Computed values

underdense amorphous InGaZnO4 of density 5.53 g/cm³, O atom (neighbours Ga at 1.81 Å (which has 4 O), Ga at 1.90 Å (4 O), In at 2.14 Å (6 O)), defect-free quenched configuration #1, spectral broadening 1 eV, measured ZnO peak used as the energy calibration standard by r2SCAN with a full core hole (remark: not checked against measurements; a learned potential made the glass) → O K-edge XANES peak height (absolute cross section, peak 1 of 4) 0.92 Mb, σ_abs at O K-edge peak 2 of 4 1.17 Mb, oxygen K-edge X-ray absorption cross section at peak 3 of 4 0.76 Mb, maximum cross-section of the 4th of 4 peaks in the O K-edge absorption spectrum 0.34 Mb